First-principles data

## α-ruthenium tetraphosphide(010) slab in P21/c, 11.6 Å thick film
PBEsol results
theoretical band gap: 0.2 eV
measured: bulk RuP4 (r, CdP4 type, P21/c): band gap = 0.38 eV (powder, 300 to 500 K, thermal gap, twice the resistivity activation energy, resistivity vs temperature)

## BaSr2RhO5(100) slab in Immm, 7.6 Å thick film
HSE06 results
theoretical band gap: 1.2 eV

## CrS2 (chromium disulfide) in R3m, two-dimensional structure, 3 ML
r2SCAN+D3(BJ) results
remark: doubtful
electron affinity: 5.2 eV

## Mg4Pd5Bi(101) slab in P4/mmm, 9.5 Å thick film
TM results
remark: doubtful: it includes the strain energy of another functional's geometry
surface energy: 1.6 J/m²

## IrNi3B2, (100)-oriented slab, ~11 Å slab cut parallel to {111} of the cubic parent structure, with Rh occupying the outermost Ir sites
HSE06 results
work function: 5.0 eV

## Cu3Si (tricopper silicide) in C2/m, substitutional Bi on the Si site, 1 out of 8
PBEsol results
substitution energy: 1.9 eV

## CaF2-type nickel disilicide, substitutional Be on the Ni site, 1 out of 8
MACE-MPA-0 (machine-learned potential) results
substitution energy: 2.3 eV

## gasparite-(La) (lanthanum orthoarsenate), neutral vacant As site, supercell size: 24 atoms
DD-r2SCANH results
theoretical widest gap near the Fermi level: 4.781 eV
theoretical gap between filled and empty levels: 4.781 eV
net spin moment of the cell: 1 μB
largest spin moment on one atom: 0.395 μB

## MgCu2SiS2Se2 in Fmm2
PBEsol results
mean electron mass: 0.18 electron masses

## Co2Pd3Ni2(11-20) slab in R3m, 6.5 Å thick film
PBEsol results
mean distance to the nearest neighbour: 2.416 Å
distance between the film's outermost nuclei: 5.445 Å
shortest distance between two atoms: 2.297 Å

## chalcopyrite magnesium silicon arsenide in I-42d, substitutional Pd on the Mg site, 1 out of 16
LDA results
remark: doubtful: it includes the strain energy of another functional's geometry
substitution energy: 1.5 eV

## Au5Sn in R32, substitutional Pb on the Au site (next to 9 Au and 3 Sn), 1 out of 20
HSE06 results
remark: doubtful
density of states within about 0.4 eV of the Fermi level: 0.241 states/eV per atom

## Mg4NiCu(101) slab in P4/mcc, 6.0 Å thick film
HSE06 results
theoretical band gap: 0.0 eV

## Ti2Pt3Zn2 in R-3m, (10-11) surface, 11.2 Å film
r²SCAN results
density of states within about 0.2 eV of the Fermi level: 0.533 states/eV per atom

## Ag3AuSn4Sb4 in Pc
PBEsol results
density: 8.391 g/cm³
mean distance to the nearest neighbour: 2.794 Å
lattice constant a: 7.191 Å
lattice constant b: 7.446 Å
lattice constant c: 10.96 Å
β of the conventional cell: 91.19 °

## Mg2Y3Au3In(010) slab in Amm2, 13.0 Å thick film
HSE06 results
remark: doubtful: it includes the strain energy of another functional's geometry
surface energy: 1.4 J/m²

## RhPt5 in Cmmm, (100) surface, 5.8 Å film
r²SCAN results
mean distance to the nearest neighbour: 2.708 Å
distance between the film's outermost nuclei: 3.786 Å
shortest distance between two atoms: 2.688 Å

## In2PBi in I-42d, neutral vacant Bi site, pure-element reservoirs, 32-atom supercell
MACE-MPA-0+D3(BJ) (machine-learned potential) results
defect formation energy: 1.4 eV

## In7As5Sb2 in Cm, substitutional S on the As site (site 1 of 5), 1 out of 15
r²SCAN results
theoretical gap between filled and empty levels: 0.000 eV

## Li2CuAsS4 in I-42m, substitutional Cd on the Li site, 1 out of 8
r²SCAN results
substitution energy: 1.8 eV

## RaAgPoF in P4/nmm
HSE06 results
volume: 28 Å³ per atom

## Ca2Ir2Ni in Immm, (100) surface, 10.8 Å film
PET-OMat-S (machine-learned potential) results
surface energy: 1.2 J/m²

## HfCr2Al5 in C2/m, Ti substituting for Hf, 1 in 4
PBEsol results
remark: doubtful
density of states within about 0.4 eV of the Fermi level: 0.642 states/eV per atom
spin polarisation near the Fermi level: -1.45 %
net spin moment of the cell: 0.158 μB
largest spin moment on one atom: 1.987 μB

## TaMo2 in P4/mmm, neutral vacant Mo site (next to 10 Mo and 4 Ta), Ta-rich environment, 24 atoms per supercell
MS-B86bl results
remark: doubtful: it includes the strain energy of another functional's geometry
defect formation energy: 3.6 eV